Calculations on an In vacancy near the interface of HfO2 on In-terminated InAs(001) (0.2 Å deep in InAs from its bottom cation-terminated (001) interface with HfO2 (interface 2), site with 2 As and 3 O nearest neighbors) with r²SCAN (remark: one site in one model; one charge is only metastable; includes a wider rearrangement of the stack; the defect moves or rebonds away from this site; not converged with the cell's size; the same calculation in HSE06 missed its lab check) yield a (+1/-1) charge transition level above the VBM of InAs of 0.14 eV and a (-2/-3) charge transition level above the VBM of InAs of 0.49 eV.
Calculations on a V_As defect in the vicinity of the interface between Al2O3 and the In-terminated (001) surface of InAs (8.2 Å into the InAs from interface 2, the lower cation-terminated (001) face of InAs against Al2O3, at a site bonded to 4 In) with TASK (remark: one site in one model; one charge is only metastable; a charge may be bound only by the small cell; the same calculation in HSE06 missed its lab check) yield a (-1/-2) charge transition level above the VBM of InAs of 1.38 eV.